Computed values

| Formula | Space group | System | Theory | Remark | Result |
|---|---|---|---|---|---|
| diamond-cubic Ge | Fd$\bar{3}$m, No. 227 | S$_\text{Ge}$–F$_\text{i}$ complex, at the measured lattice, charge -1, atom: S with 2 Ge at 2.28 Å and 1 F at 2.78 Å, part of the defect | HSE06 ΔSCF on r²SCAN geometries | such values missed their lab check, which had only other elements; one k-point can split like atoms by about 0.3 eV | S 2p binding energy minus that of sulfur substituting for germanium in charge state 0 -1.02 eV |
| a-SiO$_{2}$ on monolayer MoS$_{2}$ | - | S atom (bonded to 3 Mo at 2.35 to 2.36 Å; 1.0 Å from the defect's centre; 1.6 Å into the monolayer MoS2 from the interface) at an S vacancy (charge 0; 1.5 Å into the monolayer MoS2 from the interface) in a stack | HSE06 ΔSCF on HSE06+D3(BJ) geometries | atoms' shifts narrowly missed their lab check; one small model of the interface; includes a wider rearrangement of the stack; atoms move off their sites | S 2p binding energy shift with respect to the same atom without the defect -0.08 eV |